Calculations on a C atom (bonded to 3 H and N; one of 6 alike) of intact adsorbed Al(NMe2)3 on amorphous Al2O3 with 7.2 OH per nm² (coverage 0.90 per nm²) with r2SCAN ΔSCF on r2SCAN+rVV10 geometries (remark: not checked against measurements; one small patch, and a learned potential made the glass; the surface is metastable, as it has a lower form; at best metastable, as a reacted form is lower; a bond of the surface opens) yield a C 1s core-level shift (CLS) with respect to carbon bonded to 3 H and one N in the free tris(dimethylamido)aluminium molecule of -0.36 eV, an initial-state part of the C 1s shift (relative to C bonded to 3 H and N in gaseous Al(NMe2)3) of 0.34 eV and a final-state (screening) part of the C 1s shift (relative to C bonded to 3 H and N in gaseous Al(NMe2)3) of -0.70 eV.

With r2SCAN+rVV10, we obtain for the reaction Hf(NMe2)4 → Hf(NMe2)3* + NMe2* (Hf(NMe2)4 = tetrakis(dimethylamido)hafnium) at a full inhibitor layer of methanesulfonic acid (bound by MeSO3H → CH3SO3* + ½ H2; 5.7 per nm²) on bare Ru(0001) (1.57 nm² cell) (remark: not checked against measurements; a structure isn't fully relaxed; an inhibitor lifts off the surface, over an unknown barrier; from a constrained structure, not a true saddle; includes a rearrangement of the surface; the inhibitors move aside, over an unknown barrier) a transition-state energy relative to the separated reactants of 3.18 eV, an activation barrier from the adsorbed state of 3.89 eV and an inhibitor-induced shift in transition-state energy (inhibited minus uninhibited surface, each at its best site) of 6.38 eV.

With transition-state theory on RPBE with PBEsol's prefactor, we obtain for a single Ru adatom on a 1-ML pseudomorphic Co overlayer on Cu(111) (remark: not checked against measurements; the added element's arrangement is assumed; only a scale, as the barrier is under 3 kT) a site-to-site jump frequency per path along the easiest direction at 25 °C of 2e+11 s⁻¹, a site-to-site jump frequency per path along the easiest direction at 100 °C of 3.3e+11 s⁻¹, a site-to-site jump frequency per path along the easiest direction at 250 °C of 5.6e+11 s⁻¹ and a site-to-site jump frequency per path along the easiest direction at 400 °C of 7.6e+11 s⁻¹.

With r²SCAN, we obtain for an O atom (bonded to 2 Ga and 1 Zn; 2.50 Å from the defect) at interstitial H (charge +1; as a hydroxyl; nearest metals In at 2.5 Å, Zn at 2.6 Å, Zn at 2.8 Å, Ga at 2.9 Å and Zn at 3.2 Å) in amorphous InGaZnO4 of low density (5.53 g/cm³) (remark: not checked against measurements; a learned potential made the glass; without the cell's charged background, about 0.2 eV higher per unit of positive charge; with the core hole its sign may differ) an O 1s XPS binding energy shift (initial-state approximation) referenced to the mean of all O sites in the defect-free film of 0.21 eV and an initial-state O 1s core-level binding energy shift relative to the same atom in the defect-free structure of 0.08 eV.

Calculations on HfCuSiAs (P4/nmm) (r2SCAN structure) with HSE yield a ballistic conductance per unit area across the (001) plane of 0.121 ×10¹⁵ S/m², a ballistic conductance per unit area across the (100) plane of 0.303 ×10¹⁵ S/m², a ballistic conductance per unit area across the (110) plane of 0.266 ×10¹⁵ S/m², a ballistic conductance per unit area across the (101) plane of 0.288 ×10¹⁵ S/m² and a ballistic conductance per unit area across the (111) plane of 0.259 ×10¹⁵ S/m².

Calculations on the reaction Li* + F* + SiH4(g) → Li vacancy + LiH(g) + SiH3F(g) at a top Li atom (originally bonded to 5 F) on LiF(100) (1.18 nm² cell) with rev-vdW-DF2//r2SCAN+rVV10 (remark: r2SCAN+rVV10 missed its lab check on which materials etch) yield a net reaction energy per atom removed of 4.82 eV.

With r2SCAN+rVV10//rev-vdW-DF2, we obtain for c-[CCH(O)CHCHCH]* → CCHCHCHCHO* on Rh(211) (remark: the same calculation in rev-vdW-DF2 missed its lab check; the slab's lower magnetic state isn't used) an Ea from the adsorbed reactant of 0.86 eV.

Calculations on Cl-precovered Mo(110) (5.3 Cl per nm²) with adsorbed MoCl5 (1.12 nm² cell) with optB88-vdW//rev-vdW-DF2 (remark: the same calculation in rev-vdW-DF2 missed its lab check on clean surfaces; the layer rearranges into a higher form than its reference, and a lower one may exist; it may split as it lands; an adsorbed state may be short-lived) yield an adsorption energy penalty vs. the clean surface (positive = weaker binding) of 1.72 eV.